Simulation summary

Crystal & Symmetry & System & Functional & Remark & Result \\
\hline
tetragonal ZrTiIr$_4$Cu$_2$ & P4/mmm & m/n superlattice, m = 2, n = 2 & vdW-DF-cx & doubtful: the average over energy may be far from the value at the Fermi level itself, and can even change the other way & density of states within about 0.4 eV of the Fermi energy 0.732 states/eV per atom \\
tetragonal Ru$_2$Ni$_4$Al$_2$C & P4/mmm & - & TPSS & - & reflectivity R(λ = 589 nm) 57.46 %; RI at 589 nm 2.637; extinction coefficient at 589 nm 3.401; RI at 193 nm 2.135; extinction coefficient at 193 nm 1.941 \\